DFT results

Compound & Symmetry & System & Theory & Remark & Result \\
\hline
LaZnAsN & R3m, No. 160 & - & mBEEF & - & density of states N(E) averaged over approximately E$_F$ ± 0.2 eV 0.761 states/eV per atom; mean Fermi velocity ⟨v$_F$⟩ 2.736 10⁵ m/s \\
NbNi & P4/nmm, No. 129 & - & PBEsol & - & second-order elastic constant C$_{33}$ 306.2 GPa; second-order elastic constant C$_{44}$ 90.21 GPa; Voigt-Reuss-Hill Poisson ratio ν$_{VRH}$ 0.396 \\
LuAgSn(10-10) surface & P6$_3$mc, No. 186 & 8.0 Å film & r2SCAN & - & mean nearest-neighbour distance 2.873 Å; geometric slab thickness excluding atomic radii 6.792 Å; shortest interatomic distance d$_{min}$ 2.784 Å \\
ZnCr$_2$Te$_4$ & Fd-3m, No. 227 & neutral vacant chromium site (VCr), 28-atom cell & r2SCAN & - & mean radial displacement of the defect's first coordination shell (positive outward) 0.001 Å; max. displacement of host atoms 0.155 Å \\
Ru2Co3Ni2 & R3m & - & PBEsol & - & E$_f$ 0.16 eV per atom \\
ScOsGe & P-62m & neutral Os vacancy, 27-atom cell, from the pure elements & PBEsol & - & ΔE$_f$ 0.96 eV \\
GdSn3 & P4/mmm & Y substituting for Gd, 1 in 8 & r2SCAN & - & density of states N(E) averaged over approximately E$_F$ ± 0.4 eV 0.499 states/eV per atom; spin polarization around the Fermi energy -0.73 %; M$_{tot}$ per cell 7.056 Bohr magnetons; maximum local spin moment 7.199 Bohr magnetons \\
Ir$_4$RhAl$_5$ & P4/mmm, No. 123 & - & PET-OMat-S (machine-learned potential) & - & volume 13.7 Å3/atom \\
In$_6$TeS$_3$Se$_2$ & P3m1, No. 156 & oxygen incorporated on the sulfur sublattice (OS) (site 2 of 3), 1 in 9 & r2SCAN+rVV10 & - & theoretical largest energy gap near the Fermi level 0.222 eV; theoretical occupied-unoccupied gap 0.222 eV \\
ordered WSe$_{0.75}$Te$_{1.25}$ & P3m1, No. 156 & arsenic incorporated on the tellurium sublattice (AsTe) (site 3 of 5), 1 in 15 & r2SCAN & doubtful: it includes the strain energy of another functional's geometry & substitution energy E$_{sub}$ 0.53 eV \\
Fe$_9$Al$_2$Ga & P-3m1, No. 164 & - & r2SCAN & - & net spin moment 1.80 μB per atom \\
LiAuH$_2$(11-20) surface & R-3m, No. 166 & 11.0 Å film & rSCAN & doubtful: it includes the strain energy of another functional's geometry & surface energy per unit area 0.37 J/m² \\